Compound & System & Functional & Remark & Result \\
\hline
bare TiC(100) & inhibitor layer of butanethiol (bound by BuSH → C4H9S* + H*), 1.21 nm² cell, 0.8 molecules per nm² & r2SCAN+rVV10 & - & work function φ 3.60 eV \\
gas-phase reaction NiMe2(tmeda) → NiMe2 + tmeda & tmeda: tetramethylethylenediamine & a collision-limit estimate on r2SCAN-D4//PBE0-D3(BJ) & not checked against measurements; a ground state's spin is unsure & upper limit of log10 k∞ (k∞ in s⁻¹) at 200 °C -0.7; upper limit of log10 k∞ (k∞ in s⁻¹) at 300 °C 3.0; upper limit of log10 k∞ (k∞ in s⁻¹) at 400 °C 5.7 \\
the aqueous reaction HF + H9FN6Si4 (SMILES F[Si]12N[SiH]3N[SiH](N[SiH](N3)N1)N2) → H10F2N6Si4 (SMILES N[SiH]1N[SiH]2N[SiH](N1)N[Si](F)(F)N2) & undissociated molecules at 1 mol/L in pure water, no explicit solvent & ωB97M-V/C-PCM//B3LYP-D4 & checked against only a few measurements & free energy of reaction ΔG$_{r}$ (T = 25 °C) -134.0 kJ/mol \\
rutile TiO2 & (100) film clamped to the lattice of IrO2, space group Pnn2, the ideal rutile cell's axes & PBEsol on r2SCAN+rVV10 geometries & this method missed its lab check & a-axis high-frequency permittivity ε$_{∞}$ 7.41; bb component of the electronic dielectric tensor 7.30; ε$_{∞}$ (E ∥ c) 7.39 \\